Within r²SCAN, HfZr2SiC4 (P3m1) (at 10 GPa) is found to have a cell volume per atom of 14 Å³/atom.
In2Al4As5Sb (P3m1, trigonal) ((0001) biaxial strain, ε = +1%) was studied in HSE06, where its theoretical Eg^dir equals 1.103 eV, its direction-averaged hole mass mh (harmonic mean) equals 0.257 m0, its strain energy equals 2.249 meV atom⁻¹ and its average in-plane stress (tensile positive) equals 1.408 GPa.
LuZr8 (P6/mmm, hexagonal) was studied in r²SCAN, where its formation enthalpy equals 0.0 eV atom⁻¹.
Within SevenNet-0 (machine-learned potential), PdInSn (R3m, rhombohedral) is found to have a cell volume per atom of 22 Å³/atom.
SrPtCuGe2 (I-4m2, tetragonal) was studied in vdW-DF-cx, where its electronic density of states near the Fermi level (within about 0.2 eV) equals 0.487 states/eV per atom.
Within PET-OMat-S (machine-learned potential), TiCoGe (P-62m, hexagonal) (under an applied pressure of 10 GPa) is found to have a cell volume per atom of 13 Å³/atom.
CaGa2S4 (I4/m, tetragonal) was studied in mBEEF (remark: doubtful: it includes the strain energy of another functional's geometry), where its formation enthalpy equals -1.2 eV atom⁻¹.
β-GaS (P63/mmc) was studied in HSE06+D3, where its average electron effective mass equals 0.49 m0.
Zr4CrMn3 (P4/mmm, tetragonal) was studied in rMS-RPBEl, where its net magnetic moment μ equals 0.4 μ_B/atom.
Within optB86b-vdW, Ta2Mn3Al (P4/mmm) (-3.6% biaxial strain in the (110) plane, other dimensions held) is found to have an electronic density of states near the Fermi level (within about 0.2 eV) of 0.884 states/eV per atom, a spin polarisation near the Fermi level of -62.86 %, a max. atomic spin moment ms of 0.739 μ_B, a strain energy of 60.84 meV atom⁻¹ and an average in-plane stress (tensile positive) of -21.79 GPa.
Ga3B4N4P3 (R3m, rhombohedral) was studied in SCAN+rVV10, where its theoretical band gap equals 0.0 eV.
Within HSE06, SrTi3O7 (P21/m, monoclinic) (+2% strain along [100], no Poisson relaxation) is found to have a theoretical band gap of 4.0 eV.
Ba4Zn2PNAs2 (Pm, monoclinic) (-1.5% (001) biaxial strain, out-of-plane dimension fixed) was studied in r²SCAN50 (remark: doubtful: the step to a band edge, which was taken from another method's bands, may not hold here), where its theoretical band gap equals 3.2 eV.
Sr2RuPt3Si4 (P-4m2, tetragonal) was studied in PET-OMat-S (machine-learned potential) (remark: without LO-TO splitting), where its highest-frequency Γ mode without LO–TO splitting equals 366 cm-1.
Within rVV10, C2H2Cl4 (P21/c) (remark: doubtful) is found to have a direction-averaged hole mass mh (harmonic mean) of 3.692 m0.
Within PBEsol, Pb9Sb8S21 (C2/c) (+2.25% shear strain between [100] and [010]) is found to have a strain energy of 0.996 meV atom⁻¹ and a shear component of the stress tensor of 0.571 GPa.